First-principles data

HSE06 hybrid DFT predicts that a sheet of AuBr (P42/ncm) (3 layers) has an IP of 6.03 eV.

DFT (PBE) gives a tetragonal ordered Ba0.5Sr0.5Hf0.5Zr0.5O3(100) slab (I-4) (11.7 Å film) an IP of 5.75 eV.

HSE06 hybrid DFT predicts that the (010) surface of α-SnS (Pnma) (4.0 Å film) has an IP of 5.49 eV. Measurements on SnS (Pnma) find an ionisation energy of 4.71 eV (single crystal, 300 K, XPS).

HSE06@PBE gives a rocksalt zinc oxide(001) slab (Fm-3m) (8.5 Å film) an IP of 6.54 eV. As measured, ZnO (P63mc) has an ionisation energy of 7.92 eV.

DFT (PBEsol) predicts that a beta-silicon nitride(0001) slab (5.9 Å film) has an IP of 6.10 eV.

DFT (PBE) predicts that a titanium dioxide-II(010) slab (8.2 Å film) has an IP of 7.16 eV. In the lab, TiO2 (anatase, I41/amd) shows an ionisation energy of 7.3 eV (valence band maximum relative to vacuum).

PBEsol+D3 predicts that a sheet of AlOCl (Pmmn) (1 layer) has an IP of 7.77 eV.

DFT (PBEsol) predicts that a (11-20) slab of trigonal Mg3P2 (magnesium phosphide) (P-3m1) (6.2 Å film) has an IP of 4.66 eV.

SCAN gives a monoclinic BiScLi2S4(010) slab (C2/m) (3.8 Å film) an IP of 6.04 eV.

HSE06@PBE predicts that a two-dimensional (2D) nanosheet of rhombohedral CdP2SnS6 (R-3) (2 layers) has an IP of 5.98 eV.

DFT-LDA gives a wurtzite germanium carbide(10-10) slab (8.4 Å film, hydrogen-capped) an IP of 4.51 eV.

PBE+D3 gives a CuPt-ordered GaP0.5As0.5(11-20) slab (4.0 Å film) an IP of 5.48 eV.

DFT (PBE) gives an antifluorite lithium sulfide(110) slab (Fm-3m) (10.1 Å film) an IP of 5.41 eV.

HSE06 hybrid DFT gives the (110) surface of CuAlTe2 (I-42d) (6.4 Å film) an IP of 5.66 eV.

DFT (PBE) predicts that a trigonal ordered In0.5Ga0.25Al0.25N(11-20) slab (P3m1) (6.7 Å film) has an IP of 5.45 eV.

HSE06@PBE predicts that a monoclinic sodium azide(100) slab (8.9 Å film) has an IP of 6.30 eV.